Computed values

formula, space group, case, method, remark, result
"aluminum and tantalum co-doped Hf0.5Zr0.5O2, antipolar orthorhombic phase (Pbca), at 6.25% and 6.25% of cation sites, respectively", -, "epitaxial constraint: polar phase (001), biaxial strain +2%, orientation of lowest energy for this phase, 1 SQS, Hf14Zr14Al2Ta2O64", PBEsol, not checked against measurements, relative phase energy with the monoclinic film taken as zero 92.4 meV per formula unit
wurtzite GaN, P63mc, "As on N's site next to Cd on Ga's site, charge 0, spin 1/2, about Cs symmetry, nucleus: N with 4 Ga at 1.94 to 1.96 Å, 3.2 Å from the atom with the most spin, mean of 2 alike", r2SCAN on HSE06 geometries, in a test radical the isotropic part was over 25% off the all-electron value, ¹⁴N isotropic hyperfine coupling constant 9.02 MHz; ¹⁴N anisotropic hyperfine constant b (A∥ = a + 2b) 2.54 MHz
"freestanding HfO2 membrane with (100) faces and 6 cation layers, derived from the polar oIII polymorph (Pca2_1)", -, "Ps ∥ c, clean 1×2 surface supercell, 1 La_Hf and 1 F_O per 51 Å² cell, placed in the surface cation layer", r2SCAN+rVV10, not checked against measurements; the doped film is only metastable, solution energy of La taking up hexagonal La2O3 and HF and giving off monoclinic HfO2 and H2O -2.730 eV per La; ΔE_vac(doped) − ΔE_vac(undoped) with ΔE_vac taken as dopant-side face minus far face -1.02 eV
amorphous indium gallium zinc oxide with an atomic ratio of In:Ga:Zn = 2:3:1, -, "In atom (neighbours O at 2.03, 2.07, 2.09, 2.16 and 2.49 Å; nearest metal Zn at 3.09 Å; 4.51 Å from the defect) at an O vacancy holding one H (charge 0; as H on metal; the missing O was bonded to 2 In and 2 Ga; nearest metals Ga at 2.0 Å, In at 2.1 Å, Ga at 2.2 Å, In at 2.2 Å and Zn at 3.4 Å)", HSE06 on r2SCAN geometries, not checked against measurements; a learned potential made the glass; it may ionize in a larger cell; this method's Ga and In couplings were 30 to 70% too small in two measured radicals; the isotropic part lacks core polarization; this form is never the stable one in HSE06, isotropic hyperfine interaction with the indium-115 nucleus 259 MHz; weakest principal hyperfine coupling to the indium-115 nucleus 255 MHz; middle eigenvalue of the In-115 hyperfine matrix (ordered by magnitude) 255 MHz; ¹¹⁵In hyperfine coupling tensor principal component (largest in magnitude) 268 MHz
clean β-Si3N4(0001) surface, -, "C atom (in C8H12Pt; bonded to 3 C) of reacted Pt(MeCp)Me3 (split into C9H15Pt (on N and Si) and H (on N)), coverage = 0.67/nm2", r2SCAN ΔSCF on r2SCAN+rVV10 geometries, "not checked against measurements; the surface is metastable, as it has a lower form; other products may be lower", initial-state part of the C 1s shift (relative to C bonded to 3 C and Pt in gaseous Pt(MeCp)Me3) 1.27 eV
IrSi, "Pnma, No. 62", "interstitial Br atom, Br at its most stable position, relative to Br2 gas", PBEsol on rescaled r2SCAN geometries, "not checked against measurements; the lowest interstitial has a host atom off its site, which may take a high barrier to reach; the small cell strains the interstitial, raising its energy", energy of solution ΔE_sol (ZPE not included) 5.58 eV; solution energy E_sol with r²SCAN ZPE 5.60 eV
AlNi, "Pm-3m, No. 221", Al-site Be, RPBE on r2SCAN geometries, not checked against measurements, solution energy of Be relative to bulk Be and bulk Al 0.75 eV
NH3 adsorbed on the Rh(211) surface with 1.7 preadsorbed Cp ligands per nm², -, supercell area of 1.78 nm², optB88-vdW//rev-vdW-DF2, the same calculation in rev-vdW-DF2 missed its lab check on clean surfaces; the search may have missed a lower arrangement of the layer, adsorption energy E_ads (negative = bound) -1.01 eV
amorphous gallium-zinc oxide (2:1 Ga:Zn), -, "Ga atom (bonded to 4 O; 3.73 Å from the defect) at an O vacancy (charge 0; the missing O was bonded to 2 Ga and 1 Zn; nearest metals Ga at 1.6 Å, Zn at 1.8 Å, Ga at 2.3 Å, Ga at 2.5 Å and Zn at 3.4 Å)", r²SCAN, such values missed their lab check; a learned potential made the glass, ⁷¹Ga quadrupole coupling constant (C_Q) 19.5 MHz; EFG asymmetry parameter η 0.51
Rh in place of one Ti atom 3.1 Å below the Si/Ti-terminated TiSi(210) surface, -, axes b < c < a, RPBE on rescaled rev-vdW-DF2 geometries, the same calculation in rev-vdW-DF2 missed its lab check on pure metals, formation energy of substitutional Rh on the Ti site (referenced to the elemental solids) 1.05 eV; segregation energy relative to the equivalent site 5.1 Å below the surface (negative if this site is favored) -0.05 eV
α-cristobalite SiO2 (101) with silanol number αOH = 4.9 nm⁻² (single silanols), -, "Zr atom (in a molecule with no bond to the surface; bonded to 4 N) of intact adsorbed Zr(NMe2)4, coverage = 0.61/nm2", PBEsol ΔSCF on r2SCAN+rVV10 geometries, "its lab check passed, but had no case like this; its calibration, in a metal, may not carry over; at best metastable, as a reacted form is lower; less sure for a transition metal in a compound", "EB(Zr 3d5/2) (adsorbate-free surface E_vac = 0, calibrated to one experimental line) 185.71 eV"
Zr substituting for Al at the Σ5 (310)[001] symmetric tilt grain boundary in RhAl with the CsCl structure, -, A = 0.84 nm² per solute, RPBE, not checked against measurements, "effect of solute on work of separation, per solute atom, Rice-Wang (positive = cohesion-enhancing, negative = embrittling), ground-state solute site on either fracture surface 0.22 eV"
"bare Au(111) following oxygen adsorption, 1.1 × 10¹⁴ cm⁻² O added", -, 0.87 nm² supercell, rev-vdW-DF2//r2SCAN+rVV10, r2SCAN+rVV10 missed its lab check on level shifts, surface work function 5.63 eV; change in work function from the unmodified surface 0.19 eV
CoSi, "P2_13, No. 198", "freestanding (111) thin film (t = 0.76 nm), 12-layer film with dissimilar terminations: Co on top, cut 0.71 Å above the Si layer below it, 3 N/nm² ordered on the top surface, at 300 K with current in the [10-1] direction, partitioned by projection onto atom-centred spheres", r²SCAN, "magnetic here, unlike the bulk, perhaps spuriously; functionals differ widely on its moments", "G_ads/G_total (ballistic, adsorbed N) 2.0 %; proportion of the total ballistic conductance G_bal in atomic plane 1 from the top (a plane of cobalt) 12.2 %; proportion of the total ballistic conductance G_bal in atomic plane 2 from the top (a plane of silicon) 3.2 %; proportion of the total ballistic conductance G_bal in atomic plane 3 from the top (a plane of cobalt) 23.5 %; proportion of the total ballistic conductance G_bal in atomic plane 4 from the top (a plane of silicon) 0.8 %; proportion of the total ballistic conductance G_bal in atomic plane 5 from the top (a plane of cobalt) 6.4 %"
bare W(100) surface, -, "one impact of a neutral 15 eV He atom, θ = 0°, trajectory passing 1.86 Å from one outermost W and 1.91 Å from a second outermost W, substrate at 0 K", r2SCAN molecular dynamics, "one trajectory, not a mean", "residual kinetic energy of the retained atoms when the run ends at 280 fs 3.99 eV; potential energy change at the end of the simulation (280 fs) 9.53 eV; dissipated energy E_diss from damping that mimics the surrounding solid (end of run, 280 fs) 1.63 eV"
gas-phase abstraction pathway from SiH2Cl2 + F to SiHCl2 + HF, -, -, ωB97M-V on a saddle from the learned potential OrbMol-v2, not checked against measurements; DFT didn't confirm this saddle, electronic energy of the doublet transition state relative to the separated reactants -2.5 kJ mol⁻¹
Se-site-doped 2H-MoSe2 (P63/mmc) with an atomic ratio Te/(Se + Te) of 1% (3.2×10²⁰ cm⁻³), -, "bulk layered material, ordered neutral dopants, lattice constants fixed at pristine r2SCAN+rVV10 values, SOC neglected", r2SCAN on r2SCAN+rVV10 geometries, not checked against measurements, "rms electron–defect scattering matrix element of the dopant multiplied by supercell volume Ω, for q = 0.76 Å⁻¹ at 0.00 eV from the conduction band edge 7 eV Å³"
monoclinic Ga2O3, -, "complex of Ga-site Mg and Ga-site Mg, charge +1, spin 3/2, on the Ga site with 6 O at a mean 2.00 Å and the Ga site with 6 O at a mean 2.00 Å, about C1 symmetry, nucleus: Mg with 6 O at 1.97 to 2.15 Å, part of the defect, 2.15 Å from the atom with the most spin", DD-PBE0 on HSE06 geometries, the isotropic part lacks core polarization, A_iso(²⁵Mg) 1.27 MHz; ²⁵Mg axial hyperfine parameter b (A∥ = a + 2b) 0.08 MHz
"HfSi(210) surface reaction SiClI2* → SiI2* + Cl* (Si-terminated slab, cell edges b < c < a)", -, -, rev-vdW-DF2, not checked against measurements, energy of reaction with all species adsorbed separately -0.45 eV
amorphous gallium-zinc oxide (1:1 Ga:Zn), -, "O atom (neighbours Ga at 1.82 Å (which has 4 O), Zn at 1.89 Å (4 O), Zn at 1.96 Å (4 O)), quenched structure 4, no defects, broadening of 1 eV, energy axis shifted so the ZnO peak matches experiment", r2SCAN with half a core hole, not checked against measurements; a learned potential made the glass, "cross section at the 1st of 2 maxima in the O K-edge NEXAFS spectrum 1.26 Mb; O K-edge XANES peak height (absolute cross section, 2nd of 2 peaks) 0.55 Mb"
dissociation of adsorbed MoOCl4 into adsorbed MoCl4 and O on CH3-precovered Mo(321) (7.2 CH3 per nm²), -, supercell area of 1.11 nm², harmonic transition-state theory on r2SCAN+rVV10//rev-vdW-DF2, "the same calculation in rev-vdW-DF2 missed its lab check on clean surfaces' barriers; the barrier may be too high, as the path starts above the reactants' lowest state; the layer rearranges into a higher form than its reference, and a lower one may exist; the search may have missed a lower arrangement of the layer; any barrier to entering the layer is left out; may be too fast, as any rise to the separated fragments isn't counted", "log10 of the reactive uptake coefficient at 300 °C, excluding site blocking by the layer 0.0"
the reaction Al(CH3CH(CH2)CH3)(EtCp)* → Al(EtCp)* + CH3CH(CH2)CH3* on Al/Ru-terminated RuAl(110), -, -, RPBE//rev-vdW-DF2, "an adsorbate's ring lies on the surface, and has nearly left its metal", activation barrier relative to the adsorbed reactant 0.65 eV
an O vacancy in amorphous In-Ga-Zn oxide (In:Ga:Zn = 4:1:1), -, mean over sites, HISS, "a learned potential made the glass; not checked against measurements; some of its traps are shallow in r2SCAN, and may ionise in a larger cell; leaves out sites that trap nothing; at some sites another trap is over 1 eV lower", E_CBM - E(+2/0) -0.13 eV
gaseous Ti(SH)3, -, name: tris(sulfanyl)titanium, binary-encounter-Bethe (BEB) theory on G0W0 levels//ωB97X-D3(BJ), not checked against measurements, maximum total electron ionization cross section σ_max 16.6 Å²; electron energy at the ionization cross section maximum 62 eV